First-principles data

Au3InSb2 [I4/mmm], +1.8% shear strain between [100] and [001] / HSE06 hybrid DFT / density of states within about 0.2 eV of the Fermi energy 0.313 states/eV per atom
Cu$_3$Ni$_3$Sn$_2$ [No. 69], -3% biaxial strain parallel to (100) / r2SCAN meta-GGA / density of states within about 0.2 eV of the Fermi energy 0.479 states/eV per atom / energy relative to the unstrained structure 13.77 meV/atom / average of the two in-plane principal stresses (tension taken as positive) -6.149 GPa
rock-salt TiN [Fm-3m] / optPBE-vdW / density of states within about 0.2 eV of the Fermi energy 0.438 states/eV per atom / average electron speed at the Fermi level 6.779 10⁵ m/s / polarization-averaged intraband plasma energy 7.504 eV / direction-averaged ρλ 6.114 10⁻¹⁶ Ω m² [observed: plasma energy 7 eV]
GeTaV [No. 129] / HSE12s / density of states within about 0.2 eV of the Fermi energy 0.429 states/eV per atom
AlB$_4$Cd [No. 71] / MVS / density of states within about 0.2 eV of the Fermi energy 0.133 states/eV per atom
TiIn [P4/mmm] / optB88-vdW / density of states within about 0.2 eV of the Fermi energy 0.833 states/eV per atom / average electron speed at the Fermi level 3.526 10⁵ m/s / polarization-averaged intraband plasma energy 4.072 eV / basal-plane Drude plasma energy ħω_p 4.401 eV / ħω_p,c 3.319 eV / direction-averaged ρλ 11.84 10⁻¹⁶ Ω m²
GaLiNiSr [No. 160] / LDA (VWN) / density of states within about 0.2 eV of the Fermi energy 0.659 states/eV per atom / average electron speed at the Fermi level 4.133 10⁵ m/s
NiTa [No. 129] / r²SCAN+rVV10 / density of states within about 0.2 eV of the Fermi energy 0.499 states/eV per atom / average electron speed at the Fermi level 4.587 10⁵ m/s
Al$_2$BInSb$_4$ [No. 160] / LAK / density of states within about 0.2 eV of the Fermi energy 0.048 states/eV per atom
ordered NiGa$_{0.5}$Al$_{0.5}$ [No. 194] / WC / density of states within about 0.2 eV of the Fermi energy 0.453 states/eV per atom / energy relative to the Fm$\bar{3}$m phase 39.31 meV/atom
CGe$_2$Si$_2$ [No. 160], +2.4% biaxial strain parallel to (0001) / TM / density of states within about 0.2 eV of the Fermi energy 0.109 states/eV per atom
P4Se3 [R-3m] / EV93 / density of states within about 0.2 eV of the Fermi energy 0.089 states/eV per atom
Ca2FeCo3Si2P2 [C2], -1.2% biaxial strain in the (001) plane / optB88-vdW / density of states within about 0.2 eV of the Fermi energy 0.493 states/eV per atom / energy relative to the unstrained structure 3.316 meV/atom / average of the two in-plane principal stresses (tension taken as positive) -3.073 GPa
Mo$_4$Ta$_3$ [No. 160] / MS2 / density of states within about 0.2 eV of the Fermi energy 0.512 states/eV per atom
Al$_2$TaZn [No. 119], using the WZnAl$_2$ cell parameters / LDA+SOC / density of states within about 0.2 eV of the Fermi energy 0.343 states/eV per atom / average electron speed at the Fermi level 5.258 10⁵ m/s
GaHg$_2$Y$_3$ [No. 123] / HSE12s / density of states within about 0.2 eV of the Fermi energy 0.563 states/eV per atom
MoS$_2$Se$_2$V [No. 156], pressure: 4 GPa / r2SCAN meta-GGA / density of states within about 0.2 eV of the Fermi energy 0.167 states/eV per atom / spin polarization around the Fermi energy -60.35 % / highest spin magnetic moment among all atomic sites 0.973 Bohr magnetons
Mo2Ru3 [I4/mmm], on the lattice of V2Ru3 / WC / density of states within about 0.2 eV of the Fermi energy 1.197 states/eV per atom
ZrSnSe4 [P2/m] / DFT-LDA / density of states within about 0.2 eV of the Fermi energy 0.262 states/eV per atom
Sr2MgAu [Amm2] / WC / density of states within about 0.2 eV of the Fermi energy 0.623 states/eV per atom / average electron speed at the Fermi level 4.387 10⁵ m/s
Mo$_2$V$_3$ [No. 166], [0001] axis strained uniaxially by -2.25% / DFT (PBEsol) / density of states within about 0.2 eV of the Fermi energy 0.945 states/eV per atom / energy relative to the unstrained structure 2.878 meV/atom / stress along the uniaxial loading direction (positive for tension) -2.497 GPa
AgWZr [No. 129] / rev-vdW-DF2 / density of states within about 0.2 eV of the Fermi energy 0.642 states/eV per atom
CGe$_2$Si [No. 115] / DFT (PBEsol) / density of states within about 0.2 eV of the Fermi energy 0.067 states/eV per atom
AsB$_2$In$_2$N$_2$Sb [No. 8] / optB88-vdW / density of states within about 0.2 eV of the Fermi energy 0.109 states/eV per atom